Trichloro(cyclopentadienyl)hafnium adsorbed on a full inhibitor layer of acetic acid (bound by AcOH + NH2* → C2H3O2* + NH3; 4.3 per nm²) on a-Si3N4 with 4.3 NH2/nm² and 4.3 NH/nm² (1.16 nm² surface unit cell, gas-phase pressure of 10 Pa) was studied in transition-state theory on ωB97M-V//r2SCAN+rVV10 (remark: not checked against measurements; one patch of a glass that a learned potential made; the slab has a lower form; with estimated vibrations), where its log10 of the equilibrium fractional coverage by the intact molecule, ignoring reactions (250 °C) equals -4.7. Within transition-state theory on optB88-vdW//r2SCAN+rVV10, MoO2Br2 adsorbed on a full inhibitor layer of bis(dimethylamino)dimethylsilane (bound by SiMe2(NMe2)2 + H* → SiC4H12N* + C2H7N; 2.1 per nm²), less one molecule per cell, on amorphous SiO2 with 4.1 OH per nm² (1.45 nm² cell, gas at 10 Pa) (remark: not checked against measurements; one patch of a glass that a learned potential made; the reference layer relaxed to a lower form; the slab has a lower form; with estimated vibrations) is found to have a log10 of the equilibrium fractional coverage by the intact molecule, ignoring reactions (400 °C) of -8.1. Within transition-state theory on r2SCAN+rVV10, MoO2Cl2 adsorbed on a full inhibitor layer of ethanethiol (bound by EtSH → C2H5S* + ½ H2; 5.0 per nm²), less one molecule per cell, on bare TiN(100) slab (1.78 nm² surface unit cell, gas-phase pressure of 10 Pa) (remark: not checked against measurements; its electronic state is in doubt; the inhibitors move aside, over an unknown barrier; with estimated vibrations) is found to have a log10 of the equilibrium fractional coverage by the intact molecule, ignoring reactions (400 °C) of 0.0. Within transition-state theory on r2SCAN+rVV10, bis(tert-butylimido)bis(dimethylamido)molybdenum adsorbed on a full inhibitor layer of aniline (bound by aniline → C6H6N* + ½ H2; 2.6 per nm²), less one molecule per cell, on Mo (110), bare (1.54 nm² surface unit cell, gas-phase pressure of 10 Pa) (remark: not checked against measurements; with estimated vibrations) is found to have a log10 of the equilibrium fractional coverage by the intact molecule, ignoring reactions (250 °C) of -5.7. Within transition-state theory on optB88-vdW//r2SCAN+rVV10, tricarbonyl(trimethylenemethane)ruthenium adsorbed on a full inhibitor layer of (dimethylamino)trimethylsilane (bound by SiMe3(NMe2) → SiC5H14N* + ½ H2; 2.0 per nm²) on bare W(110) (1.48 nm² cell, gas at 10 Pa) (remark: not checked against measurements; it binds more strongly between the inhibitors; with estimated vibrations) is found to have a log10 of the equilibrium fractional coverage by the intact molecule, ignoring reactions (250 °C) of -9.4. Within transition-state theory on optB88-vdW//r2SCAN+rVV10, Mo(CO)6 adsorbed on a full inhibitor layer of 1,2,4-triazole (bound by triazole + OH* → C2H2N3* + H2O; 2.7 per nm²) on amorphous Al2O3 surface with an OH density of 7.2 nm⁻² (1.11 nm² surface unit cell, gas-phase pressure of 10 Pa) (remark: not checked against measurements; one patch of a glass that a learned potential made; the slab has a lower form; with estimated vibrations) is found to have a log10 of the equilibrium fractional coverage by the intact molecule, ignoring reactions (250 °C) of -4.2. Within transition-state theory on optB88-vdW//r2SCAN+rVV10, tetrakis(dimethylamido)hafnium adsorbed on a full inhibitor layer of trichloro(propyl)silane (bound by Si(nPr)Cl3 → SiC3H7Cl2* + Cl*; 2.0 per nm²), less one molecule per cell, on Cu (111), bare (1.48 nm² surface unit cell, gas-phase pressure of 10 Pa) (remark: not checked against measurements; with estimated vibrations) is found to have a log10 of the equilibrium fractional coverage by the intact molecule, ignoring reactions (250 °C) of -1.3. H2 adsorbed on a full inhibitor layer of 3-hexyne (bound by hexyne → C6H9* + ½ H2; 3.2 per nm²) on Ru (0001), bare (1.57 nm² surface unit cell, gas-phase pressure of 10 Pa) was studied in transition-state theory on rev-vdW-DF2//r2SCAN+rVV10 (remark: r2SCAN+rVV10 missed its lab check on layers' densities and losses), where its log10 of the equilibrium fractional coverage by the intact molecule, ignoring reactions (250 °C) equals -6.8.